Simulation summary

1. Li<sub>3</sub>Cu (space group Pm-3m, #221): r2SCAN (remark: doubtful: it includes the strain energy of another functional's geometry) mixing enthalpy (reference states: Li and Cu, both in space group Fm-3m) 77.64 meV atom⁻¹